We ran r2SCAN+rVV10 on a shorted thin-film capacitor of wurtzite-structured Al0.67Sc0.33N(0001) with Ti-terminated TiN(111) as top and bottom electrodes (8 cation planes thick, ordered alloy with zigzag chains of the rarer cation, rock-salt TiN strained to fit the film, abrupt single-domain model, with Hf in place of all the outermost cations at its top interface, polarized away from the top interface) (remark: not checked against measurements; the electrode is strained by up to 5.6%) and found that its out-of-plane electric field E_z inside the film (negative if antiparallel to P) is 5.9 MV/cm.

When the aqueous cleavage of the Si-Si bond of SiH2F-SiH3 (a cluster model of silicon) by acid hydrolysis with H3O⁺ (3 further explicit waters, etchant at 1 mol/L, associative path) is calculated with LC-ωPBE-D3(BJ)/SMD//B3LYP-D4 (remark: this method missed its lab check; no saddle was found, so a constrained structure stands in for it; probably too high, as the hydronium must stay beside the bond), the activation free energy from the separated reactants to the first transition state (Si–O bond formation) at 25 °C is 55.4 kJ mol⁻¹.

We ran r2SCAN+rVV10 on the reaction OH(surface) + 1/2 Cl2(g) → Cl(surface) + 1/2 O2(g) + 1/2 H2(g) on α-quartz SiO2(10-10) with 7.6 vicinal silanols per nm², after replacing 2.3 OH per nm² by Cl (in-plane supercell area: 1.31 nm2) (remark: not checked against measurements) and found that its mean reaction energy between zero coverage and this coverage is 1.98 eV.

We ran HISS on a Si vacancy near the interface of nitridated SiO2 with the polar faces of 4H-SiC (3.2 Å into the 4H-SiC from interface 1, the Si face, (0001), of 4H-SiC against nitrided SiO2, at a site bonded to 4 C) (remark: one site in one model; a metastable level in HSE06; the same calculation in HSE06 missed its lab check) and found that its position of the -1/-2 charge transition level relative to the valence-band maximum of 4H-SiC is 2.58 eV.

When vacancy-mediated migration of Bi in hexagonal MoC (P-6m2) (on the Mo sublattice, in a pair with one Mo vacancy) is calculated with optB86b-vdW on r2SCAN geometries (remark: not checked against measurements; the host rearranges differently round the pair and the lone vacancy), the E_b(solute–vacancy), with E_b > 0 for attraction is 1.46 eV.

When Zn replacing La in A-type La2O3 (charge -2, spin 1/2, about Cs symmetry, nucleus: O with 4 La at 2.35 to 2.41 Å, 3.75 Å from the atom with the most spin) is calculated with hybrid DFT (HSE06) (remark: this charge is never the stable one), the oxygen-17 hyperfine interaction tensor eigenvalue closest to zero is -3.70 MHz, the intermediate-magnitude principal value of the ¹⁷O hyperfine tensor is -3.72 MHz, the largest-magnitude principal value of the ¹⁷O hyperfine tensor is -14.1 MHz and the core spin-polarisation contribution to A_iso(¹⁷O) is 2.70 MHz.

When the reaction H* + H* → H2(g) (recombinative desorption) at neighbouring atoms of two dimers in one row (Si-H and Si-H) on H-covered Si0.25Ge0.75(001)-2×1, strained to the lattice of Si (−3.0%) (2.36 nm² cell) is calculated with r2SCAN+rVV10 (remark: one random arrangement of the alloy), the zero-point energy correction to the activation energy is -0.10 eV and the zero-point correction to ΔE_rxn to the separated products is -0.16 eV.

We ran DD-r2SCAN on Hf on Al's site next to interstitial H in wurtzite AlN (P63mc) (in its lowest form at each charge) (remark: not checked against measurements) and found that its Ω_rel for q = -1 with E_F at the valence-band maximum is 13.2 Å³, its defect relaxation volume in charge state -1 at E_F = E_CBM is 6.2 Å³, its dΔE_f/dε for (001) in-plane biaxial strain (positive in tension), q = -1, ε_F = 0 at the VBM is -327 meV/%, its lowest slope of formation energy vs. tensile strain among defect orientations, uniaxial stress along [100], charge -1, Fermi level at the valence band maximum is -126 meV/% and its maximum strain derivative of the defect formation energy over orientations, uniaxial tension along [100], charge state -1, Fermi level at the VBM is -110 meV/%.

When an In atom (bonded to 5 O; 3.82 Å from the defect) at an O vacancy holding one H (charge +1; as H on metal; the missing O was bonded to 2 In and 1 Ga; nearest metals In at 1.8 Å, In at 2.2 Å, Ga at 2.8 Å, In at 3.2 Å and In at 3.6 Å) in non-crystalline In–Ga–Zn oxide with [In]:[Ga]:[Zn] = 10:1:1 is calculated with DFT (r2SCAN) (remark: not checked against measurements; a learned potential made the glass; without the cell's charged background, about 0.2 eV higher per unit of positive charge; with the core hole its sign may differ), the initial-state ΔBE(In 1s) vs. the In mean in the defect-free film is 0.09 eV and the In 1s binding energy shift in the initial-state approximation, relative to the same atom without the defect is 0.17 eV.

When Bi replacing Sc in cubic ScAl3 (Pm-3m) (chemical potentials bounded by the elemental phases or spontaneous vacancy formation, competing compounds not considered) is calculated with RPBE on r2SCAN geometries (remark: not checked against measurements), the dissolution energy of Bi from bulk Bi (Al-rich) is 2.70 eV and the dissolution energy of Bi from bulk Bi (Sc-rich) is 4.45 eV.

We ran LAK on r2SCAN geometries on an O atom (bonded to 1 Ga and 2 Zn; 2.69 Å from the defect) at an O vacancy with one H 4.0 Å away (charge -1; as H on metal; the missing O was bonded to 2 Ga and 2 Zn; the metals nearest to the vacant site are Ga at 1.3 Å, Zn at 1.8 Å, Zn at 2.1 Å, Zn at 3.2 Å and Zn at 3.4 Å) in amorphous Ga-Zn-O with Ga:Zn = 1:1 (remark: such values missed their lab check; a learned potential made the glass; metals trap two of the electrons) and found that its nuclear quadrupole coupling constant C_Q of ¹⁷O is 4.44 MHz.

When an O vacancy near the interface in Hf0.5Zr0.5O2/SiO2/Si(001) (1.1 Å into the amorphous Hf0.5Zr0.5O2 from interface 2, the first interface of SiO2 with Hf0.5Zr0.5O2, at a site bonded to 1 Hf + 2 Zr) is calculated with HISS (remark: one site in one model; a metastable level in HSE06; the same calculation in HSE06 missed its lab check), the +1/0 CTL with respect to the VBM of Si is 1.13 eV.

When wurtzite AlN with Zn on 16.7% of the cation sites and Si on 16.7% of the cation sites ((0001) film at 0% biaxial strain, one quasi-random Al32Zn8Si8N48 cell, lowest unconstrained path found for polarization reversal in 48 formula units) is calculated with HSE06 on r2SCAN+rVV10 geometries, the calculated energy band gap (at the transition state) is 3.6 eV.

We ran DFT (r2SCAN) on an O atom (bonded to 2 In, 1 Ga and 1 Zn; to 1 In, 1 Ga and 1 Zn without the defect; 3.84 Å from the defect) at interstitial H (charge -1; as a hydroxyl; nearest metals Zn at 2.3 Å, Zn at 2.4 Å, In at 3.0 Å, Ga at 3.0 Å and In at 3.0 Å) in a-InGaZnO4 (cooling rate 270 K/ps) (remark: not checked against measurements; a learned potential made the glass; metals trap two of the electrons, and in HSE06 such forms are almost never as stable as charge +1; without the cell's charged background, about 0.2 eV higher per unit of positive charge; with the core hole its sign may differ) and found that its initial-state ΔBE(O 1s) vs. the O mean in the defect-free film is -0.44 eV and its O 1s binding energy shift in the initial-state approximation, relative to the same atom without the defect is 0.19 eV.

We ran DFT-PBEsol on the band of the Ge-H stretch of GeH bonded to three Ge (one mode per cell) at the reacting site after the step S-H* + MoO2Cl2 → S-MoO2Cl* + HCl on Ge(100)-(2×1) surface made up of H–Ge–Ge–SH dimers with all SH groups on one side of the row (slab model with a cell area of 1.3 nm²) (remark: the product may have lower forms) and found that its mean bond length ⟨r⟩ of the stretching bonds is 1.546 Å.

We ran optB88-vdW//rev-vdW-DF2 on the conversion of adsorbed NiCl2 and adsorbed hydrogen into adsorbed NiCl and adsorbed HCl on Ni(111) (remark: this method puts whole depositions too far uphill) and found that its reaction energy for separately adsorbed reactants and products is 1.77 eV.